Calculated properties

* SnGeS4 (space group P-3m1): r2SCAN+rVV10 (remark: doubtful: it includes the strain energy of another functional's geometry) E$_{form}$ -0.44 eV/atom
* Mg$_{6}$AuPd (space group P4/mmm): WC (remark: doubtful: it includes the strain energy of another functional's geometry) E$_{form}$ -0.35 eV/atom
* Hf$_{2}$PtCu (space group P4/mmm): r2SCAN+SOC (remark: doubtful: it includes the strain energy of another functional's geometry) E$_{form}$ -0.58 eV/atom
* Ba$_{2}$SrTi$_{3}$O$_{9}$ (space group Pm): r2SCAN+rVV10 (remark: doubtful: it includes the strain energy of another functional's geometry) E$_{form}$ -3.54 eV/atom
* Y4Pd4AlBi (space group P4/m): PET-OMAD-S (machine-learned potential) E$_{form}$ -0.88 eV/atom
* CuO (space group P4$_{2}$/mmc): SevenNet-0 (machine-learned potential) E$_{form}$ -0.61 eV/atom; vs measured: CuO (C2/c): formation enthalpy -38.5 kcal/mol, or -0.835 eV/atom (291 K)
* LaPt (space group Cmcm): PW91 (remark: doubtful: it includes the strain energy of another functional's geometry) E$_{form}$ -1.18 eV/atom; vs measured: formation enthalpy -199 kJ/mol (298 K, high temperature calorimetry)
* RhPtTi$_{2}$ (space group P4/mmm): SevenNet-l3i5 (machine-learned potential) E$_{form}$ -0.83 eV/atom
* MnCoPdCu (space group Pmm2): MACE-MPA-0 (machine-learned potential) E$_{form}$ 0.04 eV/atom
* H4InNF4 (space group I4/mcm): PBEsol+D3(BJ) (remark: doubtful: it includes the strain energy of another functional's geometry) E$_{form}$ -1.56 eV/atom
* GeSi7C8 (space group Pm): PET-OMAD-S (machine-learned potential) E$_{form}$ -0.18 eV/atom
* RuCoNiAl$_{6}$ (space group Imm2): PW91 (remark: doubtful: it includes the strain energy of another functional's geometry) E$_{form}$ -0.38 eV/atom
* Sc2AlInN4 (space group C2): PET-OMat-S (machine-learned potential) E$_{form}$ -1.13 eV/atom
* YScInN$_{3}$ (space group P3m1): PET-MAD-S 1.6 (machine-learned potential) E$_{form}$ -1.37 eV/atom
* CoW (space group Pmma): PET-OMat-S (machine-learned potential) E$_{form}$ 0.05 eV/atom
* ZnBi$_{2}$O$_{6}$ (space group P4$_{2}$/mnm): DFT (PBE) (remark: doubtful) E$_{form}$ -0.84 eV/atom
* WNbC (space group R3m): DFT-LDA (remark: doubtful: it includes the strain energy of another functional's geometry) E$_{form}$ -0.27 eV/atom
* CoGe (space group Pnma): DFT (PBE) (remark: doubtful: it includes the strain energy of another functional's geometry) E$_{form}$ -0.13 eV/atom
* CsNbO3 (space group P4mm): DFT (PBEsol) (remark: doubtful: it includes the strain energy of another functional's geometry) E$_{form}$ -2.53 eV/atom
* Li$_{2}$Mn$_{3}$SbO$_{8}$ (space group C2/m): vdW-DF E$_{form}$ -1.95 eV/atom
* YAlO$_{3}$ (space group Cm): DFT (PBEsol) E$_{form}$ -3.19 eV/atom; vs measured: YAlO3 (perovskite, Pnma): formation enthalpy -1813.4 kJ/mol (298 K)
* TiNbSe4 (space group Cmmm): DFT (PBEsol) E$_{form}$ -0.84 eV/atom
* Sc$_{3}$Si$_{2}$N$_{3}$O$_{4}$ (space group I-4m2): DFT (PBEsol) E$_{form}$ -2.25 eV/atom
* ordered ZnS$_{0.5}$Se$_{0.5}$ (space group F-43m): PET-OMAD-S (machine-learned potential) E$_{form}$ -0.74 eV/atom
* Nb2Se5 (space group Pbam): DFT-LDA (remark: doubtful: it includes the strain energy of another functional's geometry) E$_{form}$ -0.35 eV/atom
* CuIn4 (space group I4/mmm): RPBE (remark: doubtful: it includes the strain energy of another functional's geometry) E$_{form}$ 0.08 eV/atom
* Y$_{4}$ZnAs$_{4}$O (space group P-43m): DFT (PBEsol) E$_{form}$ -1.50 eV/atom
* ordered Sc$_{0.5}$Al$_{0.5}$N (space group C2/m): PW91 (remark: doubtful: it includes the strain energy of another functional's geometry) E$_{form}$ -1.56 eV/atom
* W$_{2}$TiVS$_{8}$ (space group Pmm2): MACE-MPA-0 (machine-learned potential) (remark: doubtful: it includes the strain energy of another functional's geometry) E$_{form}$ -0.86 eV/atom
* La$_{2}$ScInO$_{6}$ (space group P4/mmm): DFT (PBEsol) E$_{form}$ -2.87 eV/atom
* Ag$_{7}$VO$_{6}$ (space group R3): PBE+U E$_{form}$ -0.72 eV/atom
* PdAs$_{2}$ (space group C2/c): rVV10 (remark: doubtful: it includes the strain energy of another functional's geometry) E$_{form}$ -0.19 eV/atom